Computed values

DFT (r2SCAN) predicts that Ag4Au5Cu (P2/m) has a N(E) within ~0.2 eV of E$_{F}$ of 0.246 states/eV per atom, a Voigt–Reuss–Hill shear modulus of 19.36 GPa, a Young's modulus (Voigt–Reuss–Hill average) of 55.27 GPa, a polycrystalline Poisson's ratio ν (Hill average) of 0.428, an aggregate compressional wave velocity V$_{P}$ of 3.240 km/s and a polycrystalline shear wave velocity of 1.152 km/s.

hybrid DFT (HSE06) gives InMg$_{2}$N (R-3m) a lowest Γ-point phonon frequency excluding acoustic modes (imaginary reported as negative) of 41.73 cm^-1.

hybrid DFT (HSE06) gives AuNi$_{2}$S$_{4}$V (P-42m) (in the AgNi$_{2}$VS$_{4}$ lattice) a net spin moment of 0.25 μ_B/atom.

DFT (PBEsol) predicts that AlAuLiSc (F-43m) has a volume per atom of 16.1 Å3/atom.